Simulation summary

1. elementary step CH$_3$CH$_2$OH* → CH$_2$CH$_2$OH* + H* on O-covered Mo(110) with 10.7 preadsorbed O atoms per nm², lateral cell area: 1.12 nm²: harmonic transition-state theory on r2SCAN+rVV10//rev-vdW-DF2 (remark: the same calculation in rev-vdW-DF2 missed its lab check on clean surfaces' barriers; the layer has a lower arrangement that the search missed; the layer rearranges into a higher form than its reference, and a lower one may exist) log10 k$_{fwd}$ (s⁻¹) at 200 °C 2.2, log10 k$_{fwd}$ (s⁻¹) at 300 °C 3.9, log10 k$_{fwd}$ (s⁻¹) at 400 °C 5.1
2. the reaction CH3OH* → CH3* + OH* on Ru(0001) precovered with 5.9 C2H5 per nm², 1.02 nm² cell: harmonic transition-state theory on optB88-vdW//rev-vdW-DF2 (remark: the same calculation in rev-vdW-DF2 missed its lab check on clean surfaces' barriers; the program warned about an electronic state; a lower path, on which other bonds change too, may exist) log10 k$_{fwd}$ (s⁻¹) at 200 °C -9.8, log10 k$_{fwd}$ (s⁻¹) at 300 °C -6.0, log10 k$_{fwd}$ (s⁻¹) at 400 °C -3.3, base-10 logarithm of the per-site reverse rate constant in s⁻¹ at 300 °C and unit coverages -6.4, log10 γ (reaction probability per gas-phase collision with the surface, no blocking by the layer, 300 °C) -18.3
3. the reaction CCH2CHCCCHCHC* → CCHCHCCCHCHC* + H* on Ir(100): harmonic transition-state theory on RPBE//rev-vdW-DF2 log10 k$_{fwd}$ (s⁻¹) at 200 °C 5.1, log10 k$_{fwd}$ (s⁻¹) at 300 °C 6.5, log10 k$_{fwd}$ (s⁻¹) at 400 °C 7.5, base-10 logarithm of the per-site reverse rate constant in s⁻¹ at 300 °C and unit coverages 4.5
4. the reaction RhF6* + H* → RhF5* + HF* on Rh(111) precovered with 9.9 H per nm², 1.01 nm² cell: harmonic transition-state theory on r2SCAN+rVV10//rev-vdW-DF2 (remark: the same calculation in rev-vdW-DF2 missed its lab check on clean surfaces' barriers; the energy of spin polarization is rev-vdW-DF2's; the barrier may be too low, as DFT didn't follow the whole path; DFT didn't follow the whole path; the slab's lower magnetic state isn't used; may be too fast, as any rise to the separated fragments isn't counted) log10 of the forward rate coefficient in s⁻¹ per surface site at 200 °C, for unit coverages of the reactants 3.7, log10 of the forward rate coefficient in s⁻¹ per surface site at 300 °C, for unit coverages of the reactants 5.4, log10 of the forward rate coefficient in s⁻¹ per surface site at 400 °C, for unit coverages of the reactants 6.6
5. reaction Al(CH3)2Cl* → Al(CH3)Cl* + CH3* on Al-terminated RuAl(100) precovered with 1.9 chd per nm², 1.61 nm² cell, chd: 1,3-cyclohexadiene: harmonic transition-state theory on optB88-vdW//rev-vdW-DF2 (remark: the same calculation in rev-vdW-DF2 missed its lab check on clean surfaces' barriers; may be too fast, as any rise to the separated fragments isn't counted) log10 k$_{fwd}$ (s⁻¹) at 200 °C 4.0, log10 k$_{fwd}$ (s⁻¹) at 300 °C 5.6, log10 k$_{fwd}$ (s⁻¹) at 400 °C 6.8, log10 γ (reaction probability per gas-phase collision with the surface, no blocking by the layer, 300 °C) 0.0